clean α-Al$_2$O$_3$(0001) surface, surface Al atom (bonded to 3 O, and to Cl of the adsorbate; 0.5 Å above the adsorbate-free surface's top heavy atom) beside reacted SnCl4 (split into Cl3Sn (on Al and O) and Cl (on Al)), surface coverage 0.73 nm⁻² by r²SCAN ΔSCF on r²SCAN+rVV10 geometries (remark: its lab check passed, but had no case like this; its calibration, in a metal, may not carry over; other products may be lower) => BE(Al 2p3/2) relative to E$_{vac}$ of the surface prior to adsorption (single-line experimental calibration) 77.89 eV
polar orthorhombic HfO$_2$ doped with 6.25% Y (cation-site basis) with both compensating (1.56%) and uncompensated (3.12%) vacancies on the O sites, fully relaxed, single Hf$_{30}$Y$_2$O$_{61}$ SQS by GGA-PBEsol (remark: not checked against measurements; an electronic state is unsure) => a 5.234 Å, b-axis lattice constant 5.035 Å, c-axis lattice parameter 5.054 Å
Si(OEt)4 adsorbed on bare bixbyite In2O3(111), coverage 0.56 per nm², intact by r²SCAN+rVV10 => sum of the net atomic Bader charges over the adsorbate 0.13 e, adsorption-induced vacuum level shift -0.66 eV
amorphous phase of In-Ga-Zn-O with 1:2:1 cation stoichiometry, O atom (neighbours Ga at 1.87 Å (which has 4 O), In at 2.11 Å (5 O), In at 2.22 Å (6 O), In at 2.58 Å (4 O); 2.07 Å from the defect) at an O vacancy (charge 0; the missing O was bonded to 3 In and 1 Ga; nearest metals In at 1.3 Å, Ga at 2.0 Å, In at 2.4 Å, In at 2.5 Å and Zn at 3.1 Å), 1 eV line broadening, absolute energy scale set by the measured peak of ZnO by LAK with a full core hole on r²SCAN geometries (remark: not checked against measurements; a learned potential made the glass) => peak absorption cross section at the oxygen K edge (1st peak out of 3) 1.22 Mb, O K-edge absorption cross section at the 2nd of 3 peaks 0.61 Mb, maximum cross-section of the 3rd of 3 peaks in the O K-edge absorption spectrum 0.76 Mb
TiSi$_2$(001) (Strukturbericht C54, clean surface), F atom (bonded to C, and to Ti of the surface; F-C 1.33 Å, F-surface Ti 2.41 Å) of intact adsorbed hexafluorobutadiene, surface coverage 0.64 nm⁻² by r²SCAN+rVV10 (remark: the thin slab distorts; the surface is metastable, as it has a lower form; at best metastable, as a reacted form is lower) => height h above the top non-H atom of the adsorbate-free slab 2.3 Å
a-In-Zn-O (cation ratio In:Zn = 1:5), In atom (bonded to 5 O; 3.21 Å from the defect) at interstitial H (charge -1; as a hydroxyl; nearest metals Zn at 2.3 Å, Zn at 2.3 Å, Zn at 2.6 Å, Zn at 2.7 Å and Zn at 2.9 Å) by r²SCAN (remark: such values missed their lab check, which had only other elements; a learned potential made the glass; it may ionize in a larger cell; metals trap two of the electrons, and in HSE06 such forms are almost never as stable as charge +1; the sign means little, as η is near 1) => ¹¹⁵In quadrupolar coupling constant C_Q -125 MHz, EFG tensor asymmetry 0.99
second transition state in the aqueous cleavage of the Si-Si bond of SiH(SiH3)(OH)-SiH3 (a cluster model of silicon) by water (helped by H3PO4), 3 further explicit waters, etchant at 1 mol/L, associative path; at this point: Si-Si breaks and 2 H transfers by B3LYP-D4/C-PCM => Si–Si distance to the leaving group 3.085 Å, magnitude of the imaginary vibrational frequency 77 1/cm
LaNiSn (Pnma), crystal structure from r²SCAN, cell edges b, c, a in order of increasing length by PBEsol + Boltzmann transport with a constant mean free path (remark: not checked against measurements) => [ρ(B) − ρ(0)]/ρ(0) (orbital, B ⊥ J, mean of three axes, Bλ = 100 T nm) 2.7 %, [ρ(B) − ρ(0)]/ρ(0) (orbital, B ⊥ J, mean of three axes, Bλ = 1000 T nm) 64 %, ordinary (orbital) longitudinal magnetoresistance averaged over three axes at a field–mean-free-path product of 100 T nm 1.4 %, ordinary (orbital) longitudinal magnetoresistance averaged over three axes at a field–mean-free-path product of 1000 T nm 27 %
formation of dmap* and SiH$_2$* from SiH$_2$OCH(CH$_2$N(CH$_3$)$_2$)(CH$_3$)* on the NiSi(111) surface terminated by Ni and Si, dmap: 1-dimethylamino-2-propoxide by optB88-vdW//rev-vdW-DF2 (remark: not checked against measurements) => ΔE of reaction with adsorbates at infinite separation -0.52 eV
GaN (F$\bar{4}$3m), As_Ga at the ISF on the (111) plane, charge state 0 by HSE06 on r²SCAN geometries (remark: not checked against measurements; a lower structure may be missing) => segregation energy at the site closest to the fault plane (negative = bound) -0.174 eV, E$_{seg}$ at the most stable site near the fault, negative for binding -0.231 eV
HfO$_2$ in the antipolar Pbca structure, dual-substituted on the cation sublattice with 3.12% In and 3.12% Nb, fully relaxed, single Hf$_{30}$InNbO$_{64}$ SQS by GGA-PBEsol (remark: not checked against measurements) => ΔE vs. Pca2_1 -16.7 meV per formula unit
single MoS$_2$ sheet, one impact of a neutral 15 eV Ar atom, incident along the normal, aimed at a point 0.1 Å from the middle of the widest gap between the top atoms, on a line that passes 1.73 Å from S at the top and 1.87 Å from S at the top, slab at 0 K by r²SCAN molecular dynamics (remark: not checked against measurements; one trajectory, not a mean) => residual broken-bond count in the slab 0.00